An In atom (bonded to 6 O; 2.64 Å from the defect) at interstitial H (charge -1; as a hydroxyl; nearest metals Ga at 2.4 Å, Ga at 2.4 Å, In at 2.6 Å, In at 2.7 Å and In at 2.9 Å) in amorphous InGaZnO4 generated with a cooling rate of 3 K/ps was studied in LAK on r2SCAN geometries (remark: such values missed their lab check, which had only other elements; a learned potential made the glass; metals trap two of the electrons, and in HSE06 such forms are almost never as stable as charge +1; the sign means little, as η is near 1), where its QCC C_Q for In-115 equals -269 MHz.
Within ωB97M-V//r2SCAN+rVV10, CH4 adsorbate on hydroxylated rutile SnO2(110) with surface densities of 4.7 nm⁻² terminal OH and 4.7 nm⁻² bridging OH (non-dissociative adsorption, θ = 0.78 nm⁻²) (remark: not checked against measurements; depends on the slab's thickness) is found to have an adsorption energy E_ads (negative = exothermic) of -0.17 eV.
Within PBE0-D3(BJ)//ωB97X-D3(BJ), the gas-phase dissociative ionization e⁻ + SnH3(OMe) → SnH3⁺ + OCH3 + 2 e⁻ (remark: not checked against measurements) is found to have a thermochemical threshold at 0 K of 10.69 eV.
Within transition-state theory on RPBE with PBEsol's prefactor, a single Ir adatom at an A step (with a square microfacet), with Mn in every second site of its edge, of Ir(111) (remark: the same calculation in r2SCAN+rVV10 missed its lab check on barriers; the adatom is metastable, as it's lower once it enters or rearranges the surface; the added element's arrangement is assumed; the prefactor is assumed, and may be tenfold off) is found to have a single-path rate of adatom descent at the step via atomic exchange at 25 °C of 3.4e+09 s⁻¹, a single-path rate of adatom descent at the step via atomic exchange at 100 °C of 1.3e+10 s⁻¹ and a single-path rate of adatom descent at the step via atomic exchange at 250 °C of 6.2e+10 s⁻¹.
Within ωB97M-V//ωB97X-D3(BJ), GeFCl⁺ formation from gas-phase GeF2Cl (e⁻ + GeF2Cl → GeFCl⁺ + F + 2e⁻) (remark: not checked against measurements) is found to have a thermochemical threshold at 0 K of 13.69 eV.
Al(CH3)2Br adsorbed on the Al-terminated Al3Ta(110) surface was studied in RPBE//rev-vdW-DF2 (remark: the same calculation in rev-vdW-DF2 missed its lab check on binding energies), where its ΔG of adsorption at 200 °C and a pressure of 10 Pa, harmonic adsorbate model equals 0.76 eV, its ΔG of adsorption at 300 °C and a pressure of 10 Pa, harmonic adsorbate model equals 1.04 eV and its ΔG of adsorption at 400 °C and a pressure of 10 Pa, harmonic adsorbate model equals 1.32 eV.
Within harmonic transition-state theory on r2SCAN+rVV10//rev-vdW-DF2, the reaction C2H2* → 2 CH* on Si-terminated C49-TiSi2(021) (axes a < c < b) (remark: the same calculation in rev-vdW-DF2 missed its lab check on barriers) is found to have a log10 of the forward rate constant in s⁻¹ at 200 °C of 6.5, a log10 of the forward rate constant in s⁻¹ at 300 °C of 7.6, a log10 of the forward rate constant in s⁻¹ at 400 °C of 8.5, a log10(k_rev/s⁻¹) at 300 °C, per site at unit coverages of -1.8 and a log10 of the reaction probability per incident gas molecule at 300 °C of 0.0.
Within HSE06, wurtzite GaN containing 16.7 at.% yttrium relative to total cations (cell and ions relaxed to zero stress, single Ga40Y8N48 SQS cell) (remark: this method missed its lab check) is found to have a theoretical band-gap energy (counting any defect levels) of 3.13 eV.
Within rev-vdW-DF2, Mo(CH3)Cl4(ads) on Mo(321) (remark: this method missed its lab check; some starts fell apart, so it may be short-lived) is found to have a formation energy (reference phases: Mo(s), CH4(g), HCl(g), H2(g)) of -5.67 eV.
the reaction cyclo[C(CH2CH3)(SiH)CHCHCHCH]* → cyclo[C(CH2CH3)(Si)CHCHCHCH]* + H* on Si-terminated IrSi(011) (axes b < a < c) was studied in r2SCAN+rVV10//rev-vdW-DF2 (remark: not checked against measurements), where its reaction energy with each species adsorbed separately equals 0.22 eV.
The band of the symmetric C-H stretch of CH3 bonded to Ge (one mode per cell) at the reacting site after the step SiH3CH3(g) → SiH3* + CH3* (at the two atoms of one dimer (bare Ge and bare Ge)) on otherwise H-terminated Si(001)-2×1 (2.4 nm² per periodic cell) was studied in PBEsol (remark: not checked against measurements; the product may have lower forms; rough, from few k-points), where its infrared intensity per cell, sum of the two in-plane polarizations equals 0.0 km/mol.
The O–O complex (O_i–O_i) in o-HfO2 (Pca2_1) (most favourable atomic arrangement for each defect charge) was studied in DD-r2SCAN (remark: not checked against measurements), where its relaxation volume in charge state -2 with the Fermi level at the valence band maximum equals 14.0 Å^3, its relaxation volume of the defect with charge -2, electron chemical potential at the CBM equals 10.4 Å^3, its dΔE_f/dε for (001) in-plane biaxial strain (positive in tension), q = -2, εF = 0 at the VBM equals -66 meV/% and its slope of defect formation energy vs. tensile strain, uniaxial stress along [100], charge -2, Fermi level at the valence band edge equals 23 meV/%.
[Cu(C3H4N2)(H2O)4]²⁺ + C3H4N2 = [Cu(C3H4N2)2(H2O)4]²⁺ (aqueous) (ligand, in any protonation state: imidazole) was studied in r2SCAN-D4/SMD//B3LYP-D4 with no outer waters (remark: the same calculation in ωB97M-V/SMD missed its lab check; the method's mean absolute error on like measurements is 8.8 log units), where its lg K for complex formation at 25 °C equals 6.0.
Within transition-state theory on HSE06-D3(BJ)//r2SCAN+rVV10, the reaction [C2H3O2]* + Hf(NO3)4 → NO3* + [C2H3O2]Hf(NO3)3 at a full inhibitor layer of acetic acid (bound by AcOH + OH* → C2H3O2* + H2O; 3.4 per nm²), less one molecule per cell, on a-SiO2 slab with 4.1 surface OH per nm² (1.45 nm² slab cell, gas phase at 10 Pa) (remark: not checked against measurements; one patch of a glass that a learned potential made; the slab has a lower form; with estimated vibrations) is found to have a log10 of the surface reaction rate constant relative to the adsorbed state, k in s⁻¹, T = 250 °C of -8.7.
Within scalar-relativistic PBE0, an isolated pair of neutral Be and Ge atoms (lowest electronic state found, head-on collision, by centre-of-mass energy) (remark: not checked against measurements) is found to have a closest-approach distance at 1 eV of 1.620 Å, a closest-approach distance at 3 eV of 1.501 Å, a closest-approach distance at 10 eV of 1.262 Å, a closest-approach distance at 30 eV of 0.976 Å, a closest-approach distance at 100 eV of 0.699 Å and a closest-approach distance at 300 eV of 0.4986 Å.
Within r2SCAN+rVV10, a tetragonal PbTiO3(001) thin film (space group P4mm) with platinum (001) top and bottom electrodes shorted together (17 cation planes thick, ending in TiO2, at -1% biaxial strain, fcc Pt strained to fit the film, abrupt single-domain model, planes counted from the interface that the polarization points away from) (remark: not checked against measurements) is found to have a cation ⟨q_Bader⟩ in cation layer 1 of 2.24 e, a cation ⟨q_Bader⟩ in cation layer 2 of 1.43 e, a cation ⟨q_Bader⟩ in cation layer 3 of 2.28 e, a cation ⟨q_Bader⟩ in cation layer 4 of 1.43 e, a cation ⟨q_Bader⟩ in cation layer 5 of 2.28 e and a cation ⟨q_Bader⟩ in cation layer 6 of 1.43 e.